DFT results

TiNb3Co8Al4 [Pm-3m] | PBEsol | energy of mixing ΔE_mix (reference states: TiCo2Al and NbCo2Al, both in space group Fm-3m) 4.095 meV per atom